Calculated properties

We ran PBEsol on HSE06 geometries on a Zn–H defect pair (Zn_Al–Hᵢ) in 2H-AlN (charge -1, spin 1/2, about Cs symmetry, nucleus: N with 4 Al at 1.88 to 1.91 Å, 2.33 Å from the atom with the most spin) (remark: this charge is never the stable one) and found that its a_iso(¹⁴N) is 7.46 MHz, its ¹⁴N dipolar HFCC A_dip (A∥ = A_iso + 2A_dip) is 2.83 MHz, its CQ(¹⁴N) is -0.08 MHz and its Voronoi atomic spin population ρ is 0.054 electrons.